Computed values

DFT (PBE) gives the Mg_Zn defect in rock salt ZnO (Fm-3m) (site fraction 1/16) a cell parameter a of 4.333 Å, a ⟨dNN⟩ (dopant site, 6-fold coordination) of 2.141 Å and a lattice volume change on a per-atom basis of -0.369 %.
DFT (r2SCAN) gives calcite-type SrCO3 (R-3c) a cell parameter a of 5.221 Å and a c-axis lattice parameter of 18.39 Å.
SCAN gives Li6VBr8 (I4/mmm) a calculated HOMO-LUMO energy gap ΔEHL of 2.711 eV.
PBE+D3(BJ) predicts that the V_Al^0 defect (site 1 of 4) in ordered AlSe0.5S0.5 (R3m) (periodic cell with 32 atoms) has an average outward breathing displacement of the defect's nearest neighbours of -0.678 Å and a maximum displacement of a host atom from its unrelaxed position of 1.245 Å.
PBE+D3(BJ) predicts that the Sn_Pt defect in HfPtSe4 (P-3m1) (site fraction 1/4) has a substitutional energy of -0.14 eV.
DFT (r2SCAN) predicts that the (110) surface of ScZrCu2 (P4/mmm) (film thickness 9.0 Å) has a N(E) within ~0.2 eV of EF of 1.051 states/eV per atom.
DFT (PBE) predicts that the (010) surface of NbTiO4 (Cmmm) (3.4 Å film) has an average nearest-neighbour interatomic distance of 1.953 Å, a height difference between the highest and lowest nuclei in the film of 2.551 Å and a shortest interatomic distance of 1.942 Å.
DFT (PBEsol) gives the C_N defect (site 4 of 5) in Ta2CrV2N5 (P3m1) (20% C substitution) a cell parameter a of 2.830 Å, a c-axis lattice parameter of 13.53 Å, a ⟨dNN⟩ (dopant site, 6-fold coordination) of 2.133 Å and a lattice volume change on a per-atom basis of 1.218 %.
BLYP gives Re2MoO9 (Cmmm) (remark: doubtful) a N(E) within ~0.4 eV of EF of 0.308 states/eV per atom.
DFT (PBEsol) predicts that YSc4AlN6 (Pm) has a mass density of 4.654 g cm⁻³, an average nearest-neighbour interatomic distance of 2.184 Å, a cell parameter a of 5.526 Å, a unit-cell parameter b of 3.163 Å, a c-axis lattice parameter of 7.753 Å and a conventional unit cell angle β of 90.55 degrees.
DFT (r2SCAN) gives Rb2NaScF6 (Fm-3m) (remark: doubtful: it includes the strain energy of another functional's geometry) a formation energy from the elements of -3.59 eV atom⁻¹.
CHGNet 0.3.0 (machine-learned potential) gives the (110) surface of Li2PdIn (F-43m) (film thickness 6.7 Å) a surface energy of 0.41 J/m^2.
DFT (LDA) predicts that a sheet of SnPtS4 (C2/m) (1 layer) has an electron affinity χ of 5.14 eV.
DFT (r2SCAN) predicts that the Cd_Bi defect in Laves phase CsBi2 (site fraction 1/16) (remark: doubtful) has a N(E) within ~0.4 eV of EF of 0.354 states/eV per atom.
SCAN gives Sr2HfTiO6 (I4/m) (remark: doubtful: it includes the strain energy of another functional's geometry) a formation energy from the elements of -3.64 eV atom⁻¹.
DFT (PBE) predicts that the (11-20) surface of 4H-ZnS (film thickness 5.7 Å) (remark: doubtful: it includes the strain energy of another functional's geometry) has a surface energy of 0.51 J/m^2.
DFT (PBE) predicts that CaPb (P4/mmm) (remark: doubtful: the cell and its end members may not have kept one structure) has an alloy formation energy referenced to the Fm-3m phases of calcium and lead of -533.6 meV/atom.
DFT (PBE) gives GeHfSiN4 (P21/m) (remark: doubtful) a direction-averaged hole mass mh (harmonic mean) of 1.678 m₀.
PET-MAD-S 1.6 (machine-learned potential) predicts that the (110) surface of chalcopyrite CaGeN2 (film thickness 7.7 Å) has a surface energy of 1.40 J/m^2.
DFT (PBEsol) gives CrCo3Si4 (R3) a cell parameter a of 6.267 Å and a c-axis lattice parameter of 7.729 Å.
DFT (PBEsol) predicts that a film with its surfaces parallel to the (100) planes of HfTiGeSi3 (ca. 9 Å thick, in the ordered crystal's own setting, outermost Ge sites occupied by Pd) has an average nearest-neighbour interatomic distance of 2.531 Å, a thickness excluding van der Waals radii of 6.688 Å and a nearest-neighbour distance from a substitution site to the rest of the slab of 2.521 Å.
PET-OMAD-S (machine-learned potential) predicts that the (0001) surface of Cu3Ga (P63/mmc) (6.4 Å film) has a surface energy of 1.25 J/m^2.
MACE-MPA-0 (machine-learned potential) predicts that the Ga_In^0 defect (next to 4 As) in In3GaAs2Sb2 (P-4m2) (32-site supercell, all Δμ = 0 relative to the elemental phases) has a formation enthalpy of -0.01 eV.
DFT (r2SCAN) predicts that Sb substituting for Si (site 1 of 2) in Ge3Si2C (P3m1) (1 in 8) has a N(E) within ~0.4 eV of EF of 0.138 states/eV per atom.